Calculated properties

Ga2AsP [Cm] by HSE12 -> calculated E_g 2.04 eV; vs observed: GaP0.5As0.5 (alloy, F-43m): band gap 2.05 eV
Al4PAs2Sb [I-42m] by WC -> calculated E_g 1.14 eV
Ga5As2Sb3 [R-3m] by HSE06 -> calculated E_g 0.00 eV
InS [Pnnm], -3% biaxial strain in the (010) plane by LDA (remark: doubtful: it relaxed to a cell whose proportions differ from the given one's by over 8%) -> calculated E_g 0.23 eV; vs observed: unstrained InS (orthorhombic, Pnnm): band gap 1.9 eV
Ti5Co [Cmmm] by HSE06 -> calculated E_g 0.00 eV
CdSiPAs [I212121] by HSE06 -> calculated E_g 1.85 eV
KAlS2 [I-4m2] by rMGGAC -> calculated E_g 3.46 eV
SrH2PbO2Br2 [Cm] by HSE06 -> calculated E_g 4.24 eV